Computed values

[r²SCAN+U] KTiO2 (I-42d): formation energy = -2.55 eV atom⁻¹
[r²SCAN+rVV10] RuI2F4 (P-1): formation energy = -1.35 eV atom⁻¹
[r²SCAN] ZrTiPb (I4/mmm): formation energy = -0.29 eV atom⁻¹
[r²SCAN+rVV10] Ca(HSO4)2·H2O (P2/c): formation energy = -1.65 eV atom⁻¹
[r²SCAN] Ba3Y4O9 (R32): formation energy = -3.46 eV atom⁻¹
[rev-vdW-DF2] PmHBr2 (P63/mmc): formation energy = -1.59 eV atom⁻¹
[r²SCAN+rVV10] stannite Cu2CdGeSe4 (I-42m): formation energy = -0.40 eV atom⁻¹
[GGA-PBE] Rh2Te3 (Pbcn): formation energy = -0.38 eV atom⁻¹
[r²SCAN] MnClF2 (P4/mmm): formation energy = -2.29 eV atom⁻¹
[HSE06+D3] TlSn2I5 (I4/mcm): formation energy = -0.58 eV atom⁻¹
[r²SCAN+U] Ca2MnO3 (P-3m1): formation energy = -2.83 eV atom⁻¹
[r²SCAN+rVV10] Na2Ga2SnS6 (Fdd2): formation energy = -0.96 eV atom⁻¹